At the vdW-DF-cx level, S2SeTeZr2 [P3m1] shows a density of states N(E) averaged over approximately EF ± 0.2 eV of 0.192 states/eV per atom.
According to r2SCAN, NTa [P63/mmc] (lattice fixed to that of ZrN) has a density of states N(E) averaged over approximately EF ± 0.2 eV of 0.240 states/eV per atom.
At the r2SCAN level, CoIr2Ru2 [R3m] shows a density of states N(E) averaged over approximately EF ± 0.2 eV of 0.968 states/eV per atom, a spin polarization near the Fermi level of -13.79 % and a largest atomic spin magnetic moment of 1.905 Bohr magnetons.
At the PBE level, CoSi [Fm-3m] shows a density of states N(E) averaged over approximately EF ± 0.2 eV of 0.715 states/eV per atom.
At the LDA level, SnGe3 [P3m1] shows a density of states N(E) averaged over approximately EF ± 0.2 eV of 0.090 states/eV per atom.
At the r2SCAN+rVV10 level, SSb2 [P4/nmm] shows a density of states N(E) averaged over approximately EF ± 0.2 eV of 0.503 states/eV per atom.
According to r2SCAN, hexagonal BaS3V [P63/mmc] has a density of states N(E) averaged over approximately EF ± 0.2 eV of 0.450 states/eV per atom, a spin polarization near the Fermi level of 91.27 % and a largest atomic spin magnetic moment of 1.245 Bohr magnetons.
According to rSCAN, CoNi3Si4 [Pm] has a density of states N(E) averaged over approximately EF ± 0.2 eV of 0.256 states/eV per atom.
At the rev-vdW-DF2 level, AsCd2Cl [P-6m2] shows a density of states N(E) averaged over approximately EF ± 0.2 eV of 0.291 states/eV per atom and an avg. Fermi velocity vF of 3.905 10⁵ m/s.
According to r2SCAN, FeMnO6Sr2 [P4/mmm] has a density of states N(E) averaged over approximately EF ± 0.2 eV of 0.088 states/eV per atom, a spin polarization near the Fermi level of 66.35 % and a largest atomic spin magnetic moment of 3.283 Bohr magnetons.
At the PBE level, NbPb2 [P6222] shows a density of states N(E) averaged over approximately EF ± 0.2 eV of 0.626 states/eV per atom, a Hill shear modulus of 44.07 GPa, a Young's modulus E in the Hill approximation of 112.6 GPa, an elastic stiffness c11 of 134.1 GPa, an elastic stiffness c12 of 47.46 GPa and an elastic stiffness c13 of 51.43 GPa.
At the PBE level, In2STe [R-3m] shows a density of states N(E) averaged over approximately EF ± 0.2 eV of 0.521 states/eV per atom and an avg. Fermi velocity vF of 6.894 10⁵ m/s.
At the LDA level, Fe4Co3Ni [P4/mmm] (+3.38% shear strain between [100] and [001]) shows a density of states N(E) averaged over approximately EF ± 0.2 eV of 1.064 states/eV per atom, a spin polarization near the Fermi level of -72.42 % and a largest atomic spin magnetic moment of 2.658 Bohr magnetons.
At the PW91 level, CNNbTa [P3m1] shows a density of states N(E) averaged over approximately EF ± 0.2 eV of 0.623 states/eV per atom.
According to RPBE, HfNbSi4Ti2 [Pmmm] (2.5 GPa) has a density of states N(E) averaged over approximately EF ± 0.2 eV of 0.558 states/eV per atom.
At the rev-vdW-DF2 level, C3Si3Sn2Ti2 [P3m1] shows a density of states N(E) averaged over approximately EF ± 0.2 eV of 0.563 states/eV per atom, a spin polarization near the Fermi level of 14.24 % and a largest atomic spin magnetic moment of 0.378 Bohr magnetons.
At the rev-vdW-DF2 level, MoSi2-type PdTi2 [I4/mmm] shows a density of states N(E) averaged over approximately EF ± 0.2 eV of 0.652 states/eV per atom and an avg. Fermi velocity vF of 4.017 10⁵ m/s.
At the rev-vdW-DF2 level, F3N3Re2 [C2] (uniaxial [001] strain of -0.75%) (remark: doubtful) shows a density of states N(E) averaged over approximately EF ± 0.2 eV of 0.123 states/eV per atom.
At the PBE+rVV10L level, CaHg2Sr [Fm-3m] shows a density of states N(E) averaged over approximately EF ± 0.2 eV of 0.617 states/eV per atom and an avg. Fermi velocity vF of 6.721 10⁵ m/s.
At the PW91 level, 3R-CaSi2 [R-3m] shows a density of states N(E) averaged over approximately EF ± 0.2 eV of 0.229 states/eV per atom and an avg. Fermi velocity vF of 4.024 10⁵ m/s.
According to r2SCAN, AgO [P42/mmc] (+1.5% (001) biaxial strain, out-of-plane dimension fixed) has a density of states N(E) averaged over approximately EF ± 0.2 eV of 0.434 states/eV per atom, an avg. Fermi velocity vF of 3.609 10⁵ m/s, a strain energy per atom of 3.980 meV atom⁻¹ and an average in-plane stress (σxx + σyy)/2 (tensile > 0) of 3.183 GPa.
According to PBEsol, Al4Cu [Ccce] (lattice fixed to that of PtAl4) (remark: doubtful: the k-mesh, or the interpolation on it, may be too coarse) has a density of states N(E) averaged over approximately EF ± 0.2 eV of 0.311 states/eV per atom.
According to LAK, GeHfNb3Si3 [Pm] has a density of states N(E) averaged over approximately EF ± 0.2 eV of 0.516 states/eV per atom.
At the LDA level, GaIn2N4Sb [P3m1] shows a density of states N(E) averaged over approximately EF ± 0.2 eV of 0.234 states/eV per atom.